First-principles data

When wurtzite Al0.83Sc0.17N doped with 8.33% Ga on the cation sites (zero stress, single Al36Sc8Ga4N48 SQS, homogeneous polarization switching via the nonpolar h-BN-like phase) is calculated with r²SCAN+rVV10, the half of the polarisation reversal 2P_s along the c-axis is 124.2 μC/cm2, the average anion displacement relative to the cations is 1.144 Å and the effective anion charge averaged over the switching path is -2.99 e.